Simulation summary

[transition-state theory on ωB97M-V//r2SCAN+rVV10] a-SiO2 with a surface OH coverage of 4.1 per nm², reaction O-H* + SiMe(NMe2)3 → O-SiMe(NMe2)2* + HNMe2 (SiMe(NMe2)3 = tris(dimethylamino)(methyl)silane), 1.45 nm² surface unit cell, gas-phase pressure of 10 Pa (remark: r2SCAN+rVV10 missed its lab check on sticking probabilities; one patch of a glass that a learned potential made; the slab has a lower form): log10 of the site-normalised net rate (s⁻¹) at 150 °C, parallel reactions not considered = 0.2, log10 of the site-normalised net rate (s⁻¹) at 250 °C, parallel reactions not considered = -0.7, log10 of the site-normalised net rate (s⁻¹) at 350 °C, parallel reactions not considered = -1.2, log10 of the site-normalised net rate (s⁻¹) at 450 °C, parallel reactions not considered = -1.6
[PBEsol ΔSCF on r2SCAN+rVV10 geometries] Mo(110) with one threefold-site O atom per two top-layer Mo atoms (2×1 periodicity), O atom (bonded to H and C; donating an H bond to O) of intact adsorbed acetylacetone (enol), at a coverage of 0.89/nm² (remark: its lab check passed, but had no case like this; at best metastable, as a reacted form is lower): O 1s core-level binding energy relative to EF (calibrated against one experimental peak) = 532.78 eV
[r2SCAN+rVV10//rev-vdW-DF2] Ir(acac)2* → Ir(CH3C(O)CC(CH3)O)(acac)* + H* on Ir(111), acac: acetylacetonate (remark: this method puts whole depositions too far uphill): reaction energy with each species adsorbed separately = -0.83 eV
[r2SCAN-D4/SMD//B3LYP-D4] hydrolytic scission of the Si–O linkage of Si(NH2)(OH)2-OSiH3, a molecular model of silicon oxynitride, facilitated by H3PO4 in aqueous medium, with 3 extra explicit water molecules and 1 M etchant, via an associative route (remark: this method missed its lab check): ΔG of the product complex vs. separated reactants (25 °C) = 8.4 kJ/mol
[DD-r2SCAN] InGaZnO4 in P2/m, Ir on Ga's site, with its cations ordered, net spin 1 μB at charge +3 and 0 μB at charge +2: total mass-weighted distortion ΔQ (+3/+2) = 2.13 amu^½ Å, maximum atomic displacement between charge states +3 and +2 = 0.10 Å
[rev-vdW-DF2] EtI adsorbed on bare θ-TaN(0001), ending in Ta, molecular adsorbate, areal density 1.12 nm⁻² (remark: the same calculation in r2SCAN+rVV10 missed its lab check; the surface is metastable, as it has a lower form; at best metastable, as a reacted form is lower in r2SCAN+rVV10): adsorption energy (negative if bound) = -1.74 eV
[RPBE//rev-vdW-DF2] the reaction TiCp(NH)Cl* → Ti(HCl)CpN* on N/Ti-terminated TiN(100) (remark: probably too high; only an estimate, as no saddle converged; the top lies below the separated reactants or products): forward barrier Ea,fwd, referenced to the adsorbed reactant = 2.98 eV
[r2SCAN+rVV10//rev-vdW-DF2] splitting of chemisorbed SiH2I into adsorbed SiH2 and an iodine adatom on Si-terminated CoSi2(111) (remark: the same calculation in rev-vdW-DF2 missed its lab check; the top lies below the separated reactants or products): forward barrier Ea,fwd, referenced to the adsorbed reactant = -0.08 eV
[r2SCAN+rVV10] P-doped silica glass (PSG, atomic P/Si = 1/8, Si32P4O74 supercell), one Ne atom, at rest in the deepest energy well of a single cell, centered 2.95 Å from the closest atom of the undisturbed matrix, with a closest contact of 2.96 Å between Ne and O (remark: the glass is a bond-switching model): highest harmonic normal-mode frequency of the gas species with the glass network fixed = 90 cm^-1, guest harm. vib. freq. (2nd highest, glass fixed) = 70 cm^-1, guest harm. vib. freq. (3rd highest, glass fixed) = 40 cm^-1
[ωB97M-V/C-PCM//B3LYP-D4] the aqueous cleavage of the Si-N bond of Si(NH2)3-NHSiH3 (a cluster model of silicon nitride) by F⁻, 3 further explicit waters, etchant at 1 mol/L, associative path (remark: this method missed its lab check; ωB97M-V's Si-N barriers are far below those from measured etch rates): Gibbs energy of activation at 25 °C taken as the largest increase from the reactants or any preceding minimum = 94.1 kJ/mol, log10 of the per-bond transition state theory rate in s⁻¹ at 25 °C in 1 M etchant = -3.7
[rev-vdW-DF2] NH/Mo5Si3(110) (Si-terminated) (remark: this method missed its lab check): E_f (vs. NH3(g), H2(g)) = -0.91 eV
[DFT-HSE06] an O vacancy near the interface of SiO2 on 4H-SiC(1-100), 1.2 Å into the amorphous SiO2 from interface 2, at a site bonded to 2 Si (remark: one site in one model; this method missed its lab check): isotropic part of the 29Si hyperfine tensor at the atom with the largest spin, charge state +1 = -207.2 MHz